Computed values

crystal	space group	system	method	remark	result
WPdNi<sub>6</sub>	P4/mmm, tetragonal	Pd-site Co, site fraction 1/4	PBEsol	-	substitution energy 0.41 eV
Ta<sub>5</sub>NbW	Cm, monoclinic	-	PET-OMAD-S (machine-learned potential)	-	shear modulus (Hill average) 35.78 GPa; Young's modulus (Hill average) 100.7 GPa; highest zone-centre vibration of the computed cell 186.8 cm⁻¹; energy of mixing from Ta6W and Nb6W in the C2/m structure -4.219 meV/atom; Poisson's ratio (Hill average) 0.407; longitudinal speed of sound in a polycrystal 3.760 km/s
ScGa<sub>2</sub>InO<sub>6</sub>	C2/c, monoclinic	-	MACE-MPA-0 (machine-learned potential)	-	volume 12.4 Å³/atom
Y6ZnSe5	C2/m	-	BEEF-vdW	-	density of states within about 0.4 eV of the Fermi level 0.393 states/eV per atom
LiZn3Sc8Ni4	I4/mmm	-	PBEsol	-	density of states within about 0.4 eV of the Fermi level 0.741 states/eV per atom; energy of mixing from LiSc2Ni and ZnSc2Ni in the P4/mmm structure -6.749 meV/atom
NiCu<sub>3</sub>	P4/mmm, tetragonal	(1 1 0)-oriented surface, thickness t = 8.8 Å	PBEsol	-	surface energy 2.07 J/m2
ZrPdAg	P6<sub>3</sub>/mmc, hexagonal	(11-20)-oriented surface, thickness t = 9.4 Å	r2SCAN+D3(BJ)+SOC	-	work function 4.05 eV
SrScPO	Pmc2<sub>1</sub>, orthorhombic	neutral O monovacancy, pure-element reservoirs, 32-atom supercell	HSE06	doubtful: it includes the strain energy of another functional's geometry	formation energy 6.79 eV
beta-Mn-type Mo<sub>3</sub>Al<sub>2</sub>C	-	Mo-site Fe, site fraction 1/12	PBEsol+DMFT	-	largest lasting moment of a d shell in the paramagnet 1.506 μB; largest instantaneous moment of a d shell 2.189 μB
Ge<sub>2</sub>SnF<sub>8</sub>	C2/m, monoclinic	-	r2SCAN+rVV10	-	mean electron effective mass 1.04 m_e
CaPt<sub>2</sub>Ga<sub>2</sub>	I4/mmm, tetragonal	(1 0 0)-oriented surface, thickness t = 8.2 Å	optB88-vdW	-	density of states within about 0.2 eV of the Fermi level 0.445 states/eV per atom
Cr<sub>4</sub>Ga	I4/m, tetragonal	(1 0 0)-oriented surface, thickness t = 9.5 Å	r2SCAN	doubtful	mean distance to the nearest neighbour 2.515 Å; distance between the film's outermost nuclei 9.525 Å; shortest distance between two atoms 2.473 Å
AgZn<sub>7</sub>Ga<sub>4</sub>	P-3m1, trigonal	Ag-site Li, site fraction 1/4	HSE06	-	density of states within about 0.4 eV of the Fermi level 0.252 states/eV per atom
Ta<sub>3</sub>Ru<sub>2</sub>Al	P4/mmm, tetragonal	(1 1 0)-oriented surface, thickness t = 4.2 Å	PBEsol	-	surface energy 2.43 J/m2
Ti<sub>4</sub>Ir<sub>2</sub>Co	R-3m, rhombohedral	(10-11)-oriented surface, thickness t = 10.9 Å	MACE-MPA-0 (machine-learned potential)	-	surface energy 2.07 J/m2
Hf<sub>3</sub>TiMo<sub>4</sub>N<sub>4</sub>	I4mm, tetragonal	-	r2SCAN	-	bulk modulus 266 GPa